Simulation summary

Neutral interstitial sulfur in orthorhombic Hg₄S₂SeTe (space group Pmm2, no. 25) (32-atom cell) was studied in B1WC, where its calculated widest gap near the Fermi level equals 0.680 eV and its calculated gap between filled and empty levels equals 0.680 eV. The (101) surface of FeIn2Se4 (space group I-42m) (10.3 Å film) was studied in DFT-LDA (remark: doubtful: it includes the strain energy of another functional's geometry), where its surface energy equals 0.57 J/m². A (100) film of CoIr₂Ru (about 8 Å thick ({110} on the underlying tetragonal axes), with Ni for the outermost Ru) was studied in r2SCAN meta-GGA (remark: doubtful), where its work function equals 4.98 eV. orthorhombic Al₂Ga₂In₂N₃P₃ (space group Pmm2, no. 25) was studied in DFT (PBEsol), where its density of states within about 0.4 eV of the Fermi level equals 0.091 states/eV per atom and its energy of mixing from InGaAlN3 and InGaAlP3 in the Pmm2 structure equals 208.1 meV/atom. Within WC, monoclinic CaCr₂Se₄ (space group P2/m, no. 10) is found to have a largest spin moment on one atom of 3.032 μB. Within TASK, PdCuTe4 (space group P2/m) is found to have a density of states within about 0.4 eV of the Fermi level of 0.482 states/eV per atom. A neutral zirconium-site vacancy in tetragonal ordered Zr₀.₅Ti₀.₅O₂ (space group I4₁md, no. 109) (36-atom cell) was studied in r2SCAN-L (remark: doubtful: the moment doesn't fit the electron count, so bands are partly filled on this k-mesh), where its net spin moment of the cell equals 3.802 μB and its largest spin moment on one atom equals 0.807 μB. monoclinic HfSe₈SnTa₂ (space group P2/m, no. 10) was studied in r2SCAN+D3(BJ), where its lattice constant a equals 8.921 Å, its lattice constant b equals 3.648 Å and its lattice constant c equals 9.109 Å. A neutral Cu interstitial in HgZn2SeTe2 (space group P3m1) (36-atom cell) was studied in DFT-LDA, where its calculated gap between filled and empty levels equals 0.000 eV. Within DFT (PBEsol), a neutral nitrogen-site vacancy (4-fold site) in monoclinic Ca₃Li₄N₆Si₂ (space group C2/m, no. 12) (30-atom cell) is found to have a net spin moment of the cell of 1 μB and a largest spin moment on one atom of 0.075 μB. Within r2SCAN+SOC, a tungsten substitutional on titanium in tetragonal Al₂Cu₂Pd₂TiZr (space group P4̄m2, no. 115) (1 in 4) is found to have a density of states within about 0.4 eV of the Fermi level of 0.341 states/eV per atom. A neutral chlorine-site vacancy (site 1 of 2) in rhombohedral Cl₆In₂RbY (space group R3, no. 146) (30-atom cell) was studied in DFT (PBEsol), where its largest shift of a host atom equals 1.580 Å. A gold substitutional on platinum in cubic AgNb₆Pt (space group Pm3̄, no. 200) (1 in 4) was studied in HSE06 hybrid DFT (remark: doubtful: it includes the strain energy of another functional's geometry), where its substitution energy equals 1.66 eV. tetragonal Al₄Ga₄Mg₅ (space group I4/m, no. 87) was studied in r2SCAN meta-GGA, where its volume equals 18.7 Å³ per atom. Within r2SCAN meta-GGA, a (100) film of Mo₄W₅ (about 9 Å thick, with Ta for the outermost W) (remark: doubtful) is found to have a density of states within about 0.2 eV of the Fermi level of 0.763 states/eV per atom. Within r2SCAN meta-GGA, a neutral lead antisite on the tellurium site (next to 1 Mg, 2 Pb and 3 Sn) in monoclinic MgPbSn₂Te₄ (space group P2/m, no. 10) (32-atom cell, from the pure elements) is found to have a formation energy of 1.89 eV. rock salt CTh was studied in HSE06 hybrid DFT, where its calculated band gap equals 0.00 eV. When CTh (Fm-3m) is measured, the band gap is 0 eV (a metal, no gap). Mn3CoNi4Al8 (space group I4/mmm) was studied in MACE-MPA-0 (machine-learned potential), where its formation energy equals -0.50 eV per atom. Within OFR2, CoIrAl2O8 (space group Immm) is found to have a density of states within about 0.4 eV of the Fermi level of 0.392 states/eV per atom, a spin polarisation near the Fermi level of -23.81 % and a largest spin moment on one atom of 0.545 μB. Within HSE06 hybrid DFT, Sc substituting for Mg in Ca2MgCu4 (space group I4/mcm) (1 in 4) is found to have a density of states within about 0.4 eV of the Fermi level of 0.442 states/eV per atom. Within vdW-DF3-opt1, the (10-10) surface of Ti3N (space group R-3c) (7.3 Å film) (remark: doubtful: it includes the strain energy of another functional's geometry) is found to have a surface energy of 2.61 J/m². Within TM, monoclinic At₄Ta (space group C2/m, no. 12) is found to have a calculated widest gap near the Fermi level of 0.219 eV and a calculated gap between filled and empty levels of 0.219 eV. Within HSE06 hybrid DFT, Co3Cu3Al8 (space group P-1) is found to have a density of states within about 0.4 eV of the Fermi level of 0.251 states/eV per atom. Within DFT (PBEsol), monoclinic As₂NaO₇Sc (space group C2, no. 5) is found to have a formation energy of -1.99 eV per atom. Within r2SCAN+rVV10, a tetragonal F₄LiSc(001) slab (space group I4₁/a, no. 88) (5.0 Å film) is found to have an ionization potential of 9.60 eV. Within r2SCAN meta-GGA, an oxygen substitutional on nitrogen in trigonal Mo₃N₆TiZr₂ (space group P312, no. 149) (1 in 18) (remark: doubtful: the cells may differ in a second way, such as a distortion that only some of them made, so their differences needn't come from the stated change) is found to have a lattice constant a of 5.088 Å, a lattice constant c of 5.722 Å, a mean distance from the doped site to its 6 nearest neighbours of 2.289 Å and a change in volume per atom of 0.609 %. monoclinic HgMg₂SSe₃Zn (space group Pm, no. 6) was studied in DFT (PBEsol), where its mean distance from Mg to its 4 nearest neighbours equals 2.527 Å and its mean distance from Zn to its 4 nearest neighbours equals 2.453 Å. Within DFT (PBEsol), tetragonal Cl₅Fr₂MoO (space group I4mm, no. 107) is found to have a largest spin moment on one atom of 0.442 μB. Within OFR2, triclinic Ag₃GaSr₃Zn₇ (space group P1, no. 1) (far pair) is found to have a density of states within about 0.4 eV of the Fermi level of 0.442 states/eV per atom. a monoclinic Cs₂Pb₂STe₂(010) slab (space group C2/m, no. 12) (5.2 Å film) was studied in r2SCAN meta-GGA, where its ionization potential equals 3.67 eV. Within vdW-DF-cx, tetragonal Cu₄RhZn₅ (space group P4/mmm, no. 123) (remark: doubtful: it includes the strain energy of another functional's geometry) is found to have a formation energy of -0.17 eV per atom. rhombohedral Ca₅S₈Y₃ (space group R3̄m, no. 166) was studied in HSE06 hybrid DFT, where its density of states within about 0.4 eV of the Fermi level equals 0.232 states/eV per atom.